optB88-vdW on rev-vdW-DF2 geometries run on uncoated rutile-phase SnO₂(110), ordered monolayer of the alcohol C8H18O (R-OH → RO* + H*, R = octyl, H* on a surface anion), 4.66 molecules/nm², 2 per cell (remark: this kind of calculation missed its lab check; sensitive to the slab's thickness; such changes were mostly too negative; protons moved, so the layer isn't quite the equation's product) finished: ΔΦ (vacuum level shift, no band bending) = -2.01 eV
PBE0-D3(BJ) on r²SCAN+rVV10 geometries run on a-HfAl₂O₅, reaction Hf-O + NH3 → Hf-NH2 + H-O of one molecule with one Hf-O bond, site-averaged over 2 representative bonds (remark: barely checked against measurements; a learned potential made the glass; probably about 0.2 eV too low, to judge by coupled cluster on molecules; the search is unsure in glasses with a metal; the molecule may have easier ways to react; at some sites the attacked bond doesn't fully break) finished: transition state energy E_TS (referenced to the free gas and pristine glass) = 2.28 eV
r²SCAN-D4//ωB97X-D3(BJ) run on intermediate of the gas-phase ligand exchange Rh(EtCp)(chd) + AlH3 → RhH(chd) + AlH2(EtCp), singlet, with both the old and the new bonds; chd: 1,3-cyclohexadiene (remark: not checked against measurements) finished: enthalpy at 298 K with respect to the infinitely separated reactants = -91.2 kJ mol⁻¹
DFT (r2SCAN) run on non-crystalline In–Ga–Zn oxide with [In]:[Ga]:[Zn] = 5:1:6, O atom (bonded to 1 In and 4 Zn; to 2 In and 2 Zn without the defect; 3.71 Å from the defect) at interstitial H (charge -1; as a hydroxyl; nearest metals Zn at 2.2 Å, Zn at 2.4 Å, In at 2.5 Å, Zn at 2.7 Å and In at 2.7 Å) (remark: such values missed their lab check; a learned potential made the glass; it may ionize in a larger cell; metals trap two of the electrons, and in HSE06 such forms are almost never as stable as charge +1) finished: nuclear quadrupole coupling constant C_Q of ¹⁷O = 3.31 MHz, η_Q = 0.50
r²SCAN+rVV10 on rev-vdW-DF2 geometries run on bare Al(111), ordered monolayer of C6H6O (R-OH → RO* + ½ H2, R = phenyl), 3.63 molecules per nm², 1 per cell (remark: not checked against measurements) finished: work function Φ of the uncoated substrate = 4.17 eV
rev-vdW-DF2 run on interstitial nitrogen impurity just beneath the (111) face of molybdenum, weakest-bound of 3 N_ads per cell (5.8 nm⁻²) taken to its lowest-energy site with depth between 2.15 and 4.3 Å, the rest remaining N_ads finished: frequency ν of the softest of the three localized N modes with the host held fixed = 410 1/cm, N local vibrational mode (LVM) frequency, middle of three, host frozen = 425 1/cm, vibrational wavenumber of N in the frozen host (highest of its three modes) = 794 1/cm
PBEsol on r²SCAN+rVV10 geometries run on CaTiO₃ (perovskite, 8 f.u. cell, 4 Sr in place of Ca, 4 Zr in place of Ti), SG P1, 1 SQS cell, unstressed, pc axes a ≤ b ≤ c (remark: not checked against measurements) finished: average Born effective charge of Ca along the a axis = 2.55 e, bb component of the Born effective charge tensor averaged over Ca sites = 2.55 e, average Born effective charge of Ca along the c axis = 2.44 e, average Born effective charge of Sr along the a axis = 2.46 e, bb component of the Born effective charge tensor averaged over Sr sites = 2.49 e, average Born effective charge of Sr along the c axis = 2.64 e
r²SCAN+rVV10 run on hydroxylated MgO(111), with 13.1 bridging OH per nm², reaction O-H* + O-Mg(EtCp)* → (O)2Mg* + EtCpH (later ligand exchange; following O-H* + Mg(EtCp)2 → O-Mg(EtCp)* + EtCpH; the grafted Mg is bonded to one O and two OH of the surface), lateral cell size 0.91 nm² (remark: not checked against measurements) finished: reaction energy ΔE with the products at infinite separation = 2.81 eV
LDA on r²SCAN+rVV10 geometries run on short-circuited W(110)/wurtzite Al₀.₆₇Sc₀.₃₃N(0001)/W(110) capacitor, thickness 10 cation layers, zigzag-chain ordering of the minority cation, bcc-W strained to the film's in-plane lattice, single domain, abrupt interfaces (remark: not checked against measurements) finished: out-of-plane E-field in the film (negative if depolarizing) = 2.0 MV/cm
PBEsol at r²SCAN's lattice run on GaN, P-Ga pair (P_{N}–Gaᵢ), charge +1, C1 symmetry, local vibrational mode: the highest of 4 found about its light atoms, in a phonon gap (remark: its lab check passed, but had no case like this) finished: harmonic vibrational frequency = 470 1/cm
DFT (r2SCAN) run on non-crystalline In–Ga–Zn oxide with [In]:[Ga]:[Zn] = 2:1:1, O atom (bonded to 3 In and 1 Ga; 3.36 Å from the defect) at interstitial H (charge -1; as a hydroxyl; nearest metals In at 2.4 Å, Ga at 2.5 Å, In at 2.8 Å, In at 2.8 Å and In at 3.2 Å) (remark: such values missed their lab check; a learned potential made the glass; it may ionize in a larger cell; metals trap two of the electrons, and in HSE06 such forms are almost never as stable as charge +1; includes a lasting rearrangement of the glass) finished: nuclear quadrupole coupling constant C_Q of ¹⁷O = 2.10 MHz, η_Q = 0.56
BEEF-vdW on rescaled rev-vdW-DF2 geometries run on Pd_Rh defect 1.2 Å below the Rh(110) surface (remark: the same calculation in rev-vdW-DF2 missed its lab check on pure metals) finished: E_f(Pd_Rh) with respect to solid Pd and Rh = 0.21 eV, seg. energy (ref. like site at depth 5.2 Å, negative favors this site) = -0.09 eV
r²SCAN with a full core hole run on amorphous In-Zn oxide (In:Zn = 1:2), O atom (neighbours Zn at 1.97 Å (which has 4 O), Zn at 2.07 Å (5 O), In at 2.08 Å (5 O), In at 2.29 Å (5 O); 2.93 Å from the defect) at an O vacancy (charge 0; the missing O was bonded to 1 In and 3 Zn; nearest metals Zn at 1.7 Å, Zn at 1.8 Å, In at 2.2 Å, Zn at 2.7 Å and In at 3.0 Å), 1 eV broadening, energy scale calibrated to ZnO's measured peak (remark: not checked against measurements; a learned potential made the glass; it may ionize in a larger cell; includes a lasting rearrangement of the glass) finished: X-ray absorption cross-section σ at O K-edge peak 1 of 2 = 0.60 Mb, O K-edge absorption cross section at the 2nd of 2 peaks = 0.89 Mb
HISS run on monoclinic HfO2 (space group P21/c), interstitial H next to interstitial O, net spin 1 μB at charge -2 and 0 μB at charge -3, in a metastable form at charge -2 (remark: one charge is never the lowest (negative U); the pair isn't bound at some charges; the host also self-traps holes; such values missed their lab check) finished: photon energy of vertical emission on hole capture at charge -3, if radiative = 1.68 eV, vertical photoionization energy for hole emission from charge state -2 = 5.59 eV
DFT-PBEsol run on otherwise H-terminated Si(110), band of the Si-H stretch of SiH bonded to Ge and two Si (one mode per cell) beside the reacting site before the step SiH4(g) → SiH3* + H* (at two bonded surface atoms (bare Ge and bare Ge)), A_cell = 1.3 nm² (remark: not checked against measurements; rough, from few k-points) finished: absolute IR intensity A per cell (E ∥ surface, both directions summed) = 60 km/mol
optB88-vdW//rev-vdW-DF2 run on the reaction SiF2CH3* → CH3* + SiF2* on Mo/Si-terminated tetragonal MoSi2(110) (remark: the same calculation in rev-vdW-DF2 missed its lab check) finished: activation energy from the adsorbed reactant = 0.99 eV